Calculations on H3SBr (R3m, rhombohedral) with rev-vdW-DF2 yield a magnetization M of 0.0 Bohr magnetons per atom.

Calculations on Cs2GeBr4 (I4/mmm, tetragonal) with r2SCAN meta-GGA yield a magnetization M of 0.0 Bohr magnetons per atom.

With r2SCAN meta-GGA, we obtain for WCrSrBaO6 (F-43m, cubic) a magnetization M of 0.2 Bohr magnetons per atom.

Calculations on magnesium aluminium hydride (MgAl2H8) (P2, monoclinic) with vdW-DF-cx yield a magnetization M of 0.0 Bohr magnetons per atom.

Calculations on LiPdTe (P4/nmm) with r²SCAN+rVV10 yield a magnetization M of 0.0 Bohr magnetons per atom.

Calculations on WYO3N (Cc, monoclinic) with r²SCAN+rVV10 yield a magnetization M of 0.0 Bohr magnetons per atom.

Calculations on RuAgBaO5 (Imma, orthorhombic) with r2SCAN meta-GGA yield a magnetization M of 0.3 Bohr magnetons per atom.

With r2SCAN meta-GGA, we obtain for Ni6K3Ge2P4 (Cm, monoclinic) a magnetization M of 0.0 Bohr magnetons per atom.

With r2SCAN meta-GGA, we obtain for Nb2MgH6 (R-3m, rhombohedral) a magnetization M of 0.0 Bohr magnetons per atom.

Calculations on perovskite CsCaH3 (Pm-3m) with r²SCANh yield a magnetization M of 0.0 Bohr magnetons per atom.

Calculations on Pd2PtAu (R-3m) with r2SCAN meta-GGA yield a magnetization M of 0.2 Bohr magnetons per atom.

With r²SCAN+rVV10, we obtain for Tl3CdSbO5 (P1) a magnetization M of 0.0 Bohr magnetons per atom.

Calculations on SnZrTl2S4 (C2/c, monoclinic) with r²SCAN+rVV10 yield a magnetization M of 0.0 Bohr magnetons per atom.

Calculations on CsCrF4 (P-62m) with DFT (PBE) yield a magnetization M of 0.0 Bohr magnetons per atom.

With r²SCAN+rVV10, we obtain for Mg2CuBSe4 (Pc, monoclinic) a magnetization M of 0.0 Bohr magnetons per atom.

Calculations on SnPdScK (F-43m, cubic) with r2SCAN meta-GGA yield a magnetization M of 0.0 Bohr magnetons per atom.

Calculations on MgNi2B2O6 (Pnn2, orthorhombic) with r²SCAN+U yield a magnetization M of 0.0 Bohr magnetons per atom.

With DFT (PBE), we obtain for SnPuAsP (P4/nmm, tetragonal) a magnetization M of 1.2 Bohr magnetons per atom.

Calculations on NbLi4Se2Cl3 (R3m, rhombohedral) with HSE06+D3 yield a magnetization M of 0.0 Bohr magnetons per atom.

Calculations on Fe7Ni12O24 (C2/m, monoclinic) with r²SCAN+U (remark: the magnetic order is undecided) yield a magnetization M of 0.3 Bohr magnetons per atom.

Calculations on Na2CdCl4 (I-42d) with r2SCAN meta-GGA yield a magnetization M of 0.0 Bohr magnetons per atom.

With r2SCAN meta-GGA, we obtain for manganese disulphide (MnS2) (P21/c, monoclinic) a magnetization M of 0.0 Bohr magnetons per atom.

With HSEsol, we obtain for AgGaSi2P4 (Pm) a magnetization M of 0.0 Bohr magnetons per atom.

Calculations on Sn3TlSrCs3 (P21/m, monoclinic) with r2SCAN meta-GGA yield a magnetization M of 0.0 Bohr magnetons per atom.

With PBE0, we obtain for potassium hexafluorobismuthate(V) (KBiF6) (R-3, rhombohedral) a magnetization M of 0.0 Bohr magnetons per atom.

Calculations on Au5Tm2 (C2/m, monoclinic) with DFT (PBE) (remark: 4f moments left out) yield a magnetization M of 0.0 Bohr magnetons per atom.

Calculations on Na4SiSe3S (P21, monoclinic) with DFT (PBE) yield a magnetization M of 0.0 Bohr magnetons per atom.

With r²SCAN+rVV10, we obtain for K2PdCl4 (C2/m) a magnetization M of 0.0 Bohr magnetons per atom.

With r2SCAN meta-GGA, we obtain for CdAg2O4 (P2/c, monoclinic) a magnetization M of 0.0 Bohr magnetons per atom.

With r²SCANh, we obtain for CuYTe2 (P3m1, trigonal) a magnetization M of 0.0 Bohr magnetons per atom.

Calculations on FeMnWB2 (Cmmm, orthorhombic) with r2SCAN meta-GGA yield a magnetization M of 0.0 Bohr magnetons per atom.

Calculations on CrRbBr3 (P21/c, monoclinic) with r²SCAN+rVV10 yield a magnetization M of 0.0 Bohr magnetons per atom.